fluorinated (111) surface of cubic bixbyite In2O3, 3.4 F atoms/nm², ligand transfer F* + SiHCl(CH3)2 → H* + SiFCl(CH3)2, which hands H to a top In atom (originally bonded to 3 O and 3 F), surface area of 1.78 nm² per cell by transition-state theory on RPBE//r²SCAN+rVV10 (remark: r2SCAN+rVV10 missed its lab check on barriers) -> log10 r (r in s⁻¹ per free site) from the gas phase at 1 Torr, 150 °C -17.6, log10 r (r in s⁻¹ per free site) from the gas phase at 1 Torr, 250 °C -14.2, log10 r (r in s⁻¹ per free site) from the gas phase at 1 Torr, 350 °C -11.8
lone iridium atom adsorbed on the (331) plane of its own fcc crystal (Ir), unreconstructed surface by RPBE + transition-state theory with r²SCAN vibrations (remark: the same calculation in r2SCAN missed its lab check) -> log10 of the in-plane defect diffusivity perpendicular to [-110] in cm²/s at 300 °C -14.1, log10 of the surface diffusivity δD_s perpendicular to [-110] in cm³/s at 100 °C -37.8, log10 of the surface diffusivity δD_s perpendicular to [-110] in cm³/s at 300 °C -27.7, log10 of the surface diffusivity δD_s perpendicular to [-110] in cm³/s at 400 °C -24.9